Computed values

Formula & Space group & Case & Functional & Remark & Highest-frequency Γ mode without LO–TO splitting [cm^-1] \\
\hline
L12 Pd$_3$V & - & (111) plane strained biaxially by +0.8% & MEAM (force field) & not the ground state; without LO-TO splitting & 258 \\
TiPtSi & F-43m & at 2 GPa & PBEsol & without LO-TO splitting & 302 \\
BaAlAuGa2 & Imm2 & - & PBEsol & without LO-TO splitting & 247 \\
InCuZr & P6$_3$mc & constrained to the ZrAuIn lattice & PBEsol & without LO-TO splitting & 175 \\
ZnSr$_2$Se$_2$F$_2$ & P-4m2 & - & HSE06 & without LO-TO splitting & 308 \\
Au$_2$ScMg & P4/mmm & - & PET-MAD-S 1.6 (machine-learned potential) & without LO-TO splitting & 260 \\
Hg$_3$Se$_2$Te & P3m1 & - & PET-OMat-S (machine-learned potential) & without LO-TO splitting & 158 \\
In2SbTe & P4/mmm & - & HISS & without LO-TO splitting & 139 \\
Al$_2$Ga$_2$Sc$_3$N$_7$ & R-3m & constrained to the Sc$_3$In$_2$Al$_2$N$_7$ lattice & PBEsol & without LO-TO splitting & 657 \\
Zn4SSe3 & Cm & - & r2SCAN & without LO-TO splitting & 292 \\
SnPt$_2$Ca$_2$ & Immm & - & HSE06 & without LO-TO splitting & 202 \\
NiPtCo$_4$ & P6/mmm & at 9 gigapascals & PBEsol & without LO-TO splitting & 316 \\
Rb3CuI2 & Immm & on the lattice of Rb3AuI2 & PET-MAD-S 1.6 (machine-learned potential) & without LO-TO splitting & 89 \\
MnSiO$_3$ & R-3 & - & HSE06 & without LO-TO splitting & 801 \\
PtWZr$_6$ & I4/mmm & -2.4% [110] uniaxial strain, lateral dimensions fixed & PET-MAD-S 1.6 (machine-learned potential) & without LO-TO splitting & 204 \\
RbCs$_2$I$_3$ & P-3m1 & - & PBEsol & without LO-TO splitting & 83 \\
Cu2ZrP2 & P-3m1 & - & HSE12 & without LO-TO splitting & 346 \\
ZnBa$_2$Te$_2$F$_2$ & P-4m2 & shear strain of +3.38% between the [001] and [100] directions & r2SCAN & without LO-TO splitting & 260 \\
FeCo2PdN & P4/mmm & +1.12% shear strain between [110] and [001] & HSE06 & doubtful: the differences between the cells may be largely numerical noise or rounding; without LO-TO splitting & 689 \\
K2Na2SnO4 & C2/m & - & PBEsol & without LO-TO splitting & 502 \\
MoW2N6 & C222 & at 1.5 GPa & r2SCAN & without LO-TO splitting & 1205 \\
ordered Mg$_{0.25}$Hg$_{0.25}$Zn$_{0.5}$Te & P3m1 & (0001) in-plane biaxial strain of -3%, no out-of-plane cell relaxation & PET-OMat-S (machine-learned potential) & without LO-TO splitting & 285 \\
PdAs$_2$ & C2/c & - & r2SCAN & without LO-TO splitting & 267 \\
NbScSr$_2$O$_6$ & Fm-3m & - & r2SCAN & without LO-TO splitting & 860 \\